Computed values

formula, symmetry, case, functional, remark, "d_min(Be–X) in bulk, X = any neighboring atom, charge state -1 [angstrom]", "Löwdin charge of Be in the bulk, charge state -1 [e]"
gallium arsenide, No. 216, "substitutional Be on the Ga site at the Ga core of a Lomer dislocation, Burgers vector 1/2⟨110⟩, line along ⟨110⟩, glide plane (001), core structure: 5/7 ring, one defect per 16.0 Å of line", r2SCAN meta-GGA, the crystal between the cell's cores is strongly sheared, 2.29, 1.36